Calculated properties

Q: What does HISS give for Ti on Si's site near the interface of pseudomorphic Si0.75Ge0.25 on Si(001) (2.0 Å into Si from interface 1, 4-fold Si-coordinated site) (remark: one site in one model)?
A: The thermodynamic charge transition level ε(0/-1) referenced to the Si<sub>0.75</sub>Ge<sub>0.25</sub> valence band maximum is 0.68 eV.

Task: estimate the HSE06 hybrid DFT result for a V_Si defect in the near-interface region of SiO<sub>2</sub>-on-Si<sub>0.75</sub>Ge<sub>0.25</sub>(001) with Si<sub>0.75</sub>Ge<sub>0.25</sub> pseudomorphically strained to Si (distance into Si<sub>0.75</sub>Ge<sub>0.25</sub> from interface 1: 5.0 Å, first coordination shell of 1 Ge and 3 Si) (remark: one site in one model; not converged with the cell's size; this method missed its lab check).
Answer: thermodynamic charge transition level ε(-1/-2) referenced to the Si<sub>0.75</sub>Ge<sub>0.25</sub> valence band maximum 0.73 eV, E<sub>CBM</sub>(Si<sub>0.75</sub>Ge<sub>0.25</sub>) − ε(-1/-2) 0.18 eV, defect level (-1/-2) above E<sub>V</sub> of a-SiO<sub>2</sub> 4.46 eV and E<sub>CBM</sub>(a-SiO<sub>2</sub>) − ε(-1/-2) 3.01 eV